Li2ZrWO6 (R3, rhombohedral), -1% biaxial strain parallel to (0001); vdW-DF-cx; calculated band gap 3.13 eV
Sn4Se3S3Te2, two-dimensional structure; PBE+D3(BJ); mean distance to the nearest neighbour 2.696 Å; height between the outermost atoms 9.714 Å; lattice constant a 3.810 Å; lattice constant b 6.585 Å; mean distance from the Sn site to its 6 nearest neighbours 2.740 Å
ilmenite-type SnMnO3; PBEsol; largest spin moment on one atom 4.398 μB
tetragonal Mn2Sb (P4/nmm); LAK (remark: not the ground state); calculated band gap 0.00 eV
SrHfCu8Ge2 (Cmmm, orthorhombic); PBEsol; density of states within about 0.4 eV of the Fermi level 0.415 states/eV per atom
huebnerite MnWO4; PBEsol; shortest distance from W to its first shell of neighbours 1.807 Å; longest distance from W to its first shell of neighbours 2.125 Å
LiGaO2 (P63/mmc, hexagonal); LDA; calculated band gap 2.89 eV [observed: LiGaO2 (Pna21): band gap 5.2 eV]
Ta3Mo3Si2C4 (P3m1); PBEsol; density of states within about 0.4 eV of the Fermi level 0.481 states/eV per atom
LiMn3Fe2O8 (R3m), at 6 GPa; PBEsol; lattice constant a 5.670 Å; lattice constant c 13.82 Å; density 5.328 g/cm³; mean distance to the nearest neighbour 1.890 Å; shortest distance from O to its first shell of neighbours 1.875 Å; longest distance from O to its first shell of neighbours 1.936 Å
NbWAsP3 (Cm, monoclinic); PET-OMAD-S (machine-learned potential); bulk modulus 162 GPa
CdZn2S3 (P3m1, trigonal); PBEsol; volume 21.0 Å³ per atom
RbMnSb (P4/nmm), +3% biaxial strain in the (001) plane; PBE; net moment 0.00 μB per atom
SrTl (Pm-3m, cubic), +2.4% biaxial strain parallel to (001); MACE-MPA-0 (machine-learned potential) (remark: without LO-TO splitting); top optical phonon 78 cm⁻¹
Ti2ReMoS8 (P3m1, trigonal); PBE+D3(BJ); largest spin moment on one atom 0.312 μB
MgNiF4 (Cmmm, orthorhombic); PET-OMat-S (machine-learned potential); volume 11.4 Å³ per atom
FeSbS4 (Cm, monoclinic), sheared by +6.75% between the [010] and [001] axes; LDA; net moment 0.00 μB per atom